Calculations on the band of the antisymmetric Si-O stretch of O bonded to two Si (one mode per cell) at the reacting site after the step O-H* + SiMe3(NMe2) → O-SiMe3* + HNMe2 on α-quartz SiO2(0001) with 9.7 geminal silanols per nm² (1.4 nm² cell) with DFT (PBEsol) (remark: the product may have lower forms) yield a d_avg of the bonds involved in the stretching mode of 1.658 Å.